Fe2PbSn3 (space group Fmm2) was studied in r²SCAN, where its average distance from Pb to its 15 nearest neighbors equals 3.270 Å.